First-principles data

DFT (PBEsol) gives a neutral vacancy on the O sublattice (v_{O}) (next to 2 V) in trigonal Sr3HfV2O9 [P-3m1, trigonal] (30-atom supercell, elemental reference states) a formation energy of 5.05 eV.
DFT (r2SCAN) predicts that tetragonal ScPtPd6 [P4/mmm, tetragonal] has a density of states within about 0.4 eV of the Fermi level of 1.118 states/eV per atom.
hybrid DFT (HSE06) predicts that a neutral C interstitial (C_{i}) in orthorhombic Mo4Co3 [Cmmm, orthorhombic] (28-atom host supercell) has a density of states within about 0.4 eV of the Fermi level of 0.603 states/eV per atom.
MACE-MPA-0 (machine-learned potential) predicts that a neutral vacancy on the N sublattice (VN) (site 8 of 8) in monoclinic Y3Sc2In3N8 [Cm, monoclinic] (32-atom supercell, elemental reference states) has a formation energy of 2.04 eV.
r2SCAN+D3(BJ)-ATM predicts that neutral antisite Ge on the Nb sublattice (GeNb) in tetragonal ScGeNbO6 [P42nm, tetragonal] (36-atom host supercell) (remark: doubtful: the moment doesn't fit the electron count, so bands are partly filled on this k-mesh) has a net spin moment of the cell of 0.795 μB and a largest spin moment on one atom of 0.146 μB.
DFT (PBEsol) predicts that AgCu5 [P4/mmm] has a lowest optical phonon at the zone centre (negative if imaginary) of 81.07 cm⁻¹.
DFT (PBEsol) gives a Li-on-Cd substitution (LiCd) in double perovskite Ba2CdWO6 (1 in every 4 substituted) a calculated widest gap near the Fermi level of 3.010 eV and a calculated gap between filled and empty levels of 0.000 eV.
HSEsol gives neutral antisite Zr on the In sublattice (ZrIn) in tetragonal ZrIn2Ga [I4/mmm, tetragonal] (36-atom host supercell) a density of states within about 0.4 eV of the Fermi level of 0.292 states/eV per atom.
DFT-LDA predicts that Fe3Pt2Ni2 [P-1] has a calculated band gap of 0.00 eV.
DFT (r2SCAN) predicts that a (1 1 0) slab of tetragonal BaPdP [I41md, tetragonal] (thickness t = 12.4 Å) has a surface energy of 0.67 J/m2.
r2SCAN+SOC predicts that a neutral vacancy on the Si sublattice (VSi) (next to 8 Mo and 2 Si) in monoclinic TaMo4Si3 [C2/c, monoclinic] (32-atom supercell, elemental reference states) (remark: doubtful: it includes the strain energy of another functional's geometry) has a formation energy of 2.45 eV.
r2SCAN+SOC gives a (1 0 0) slab of orthorhombic SrPd2Sb [Pnma, orthorhombic] (thickness t = 7.8 Å) (remark: doubtful: it includes the strain energy of another functional's geometry) a surface energy of 1.01 J/m2.
EAM (force field) gives hexagonal Co3NiCu2 [P-6m2, hexagonal] a lowest optical phonon at the zone centre (negative if imaginary) of 61.14 cm⁻¹.
DFT (r2SCAN) predicts that rhombohedral Cs3K2NaP3H3 [R3, rhombohedral] has an energy of mixing from CsNaPH and CsKPH in the P3m1 structure of -0.182 meV/atom.
EAM (force field) gives a (1 0 0) slab of tetragonal NiAg2Cu4 [I4mm, tetragonal] (thickness t = 6.9 Å) (remark: doubtful: the cells may differ in a second way, such as a distortion that only some of them made, so their differences needn't come from the stated change) a surface energy of 1.46 J/m2.
HISS predicts that Ca4Pb6As6O24BrCl [P-3] (remark: doubtful) has a hole mass (harmonic mean over directions) of 2.443 m_e.